DFT results

[PET-MAD-S 1.6 (machine-learned potential)] rock-salt HfN in Fm-3m, on the lattice of ScN: bulk elastic modulus = 272 GPa; vs expt.: unstrained HfN (rock salt, Fm-3m): bulk modulus = 306 GPa (from single-crystal elastic constants)
[PET-OMat-S (machine-learned potential)] La2AuAgSb4 in P-4m2, no. 115: bulk elastic modulus = 60 GPa
[DFT-PBE] MgCd2SeTe2 in P3m1, no. 156: bulk elastic modulus = 38 GPa
[DFT-PBE] Au in Cmcm: bulk elastic modulus = 136 GPa; vs expt.: Au (Fm-3m): bulk modulus = 166 GPa (approximate)
[PET-MAD-S 1.6 (machine-learned potential)] Na3Li3P2 in P3m1, no. 156: bulk elastic modulus = 30 GPa
[DFT-PBEsol] dhcp aluminium in P6_3/mmc, no. 194: bulk elastic modulus = 82 GPa; vs expt.: Al (Fm-3m): bulk modulus = 70 GPa (approximate)
[GFN1-xTB (tight binding)] SnSi5 in C2/m: bulk elastic modulus = 77 GPa
[MACE-MPA-0 (machine-learned potential)] Mg14InSb in P-6m2, no. 187: bulk elastic modulus = 39 GPa
[PET-OMat-S (machine-learned potential)] Hf4In2CN in P-3m1, no. 164: bulk elastic modulus = 133 GPa
[DFT-PBEsol] Mg4ZrSnO8 in P2/m, no. 10: bulk elastic modulus = 141 GPa
[DFT-r2SCAN] InRuSn4 in I4/mcm, no. 140: bulk elastic modulus = 74 GPa
[DFT-PBE] BaCaCu2Se4 in P4/mmm, no. 123: bulk elastic modulus = 44 GPa
[DFT-PBEsol] Ge7Sn in P3m1, no. 156: bulk elastic modulus = 62 GPa
[PET-OMat-S (machine-learned potential)] W3Mo3Co7 in R3m, no. 160: bulk elastic modulus = 236 GPa
[PET-MAD-S 1.6 (machine-learned potential)] Cu6SnMoS8 in Pm, no. 6: bulk elastic modulus = 77 GPa
[DFT (LDA)] antifluorite dipotassium telluride: bulk elastic modulus = 17 GPa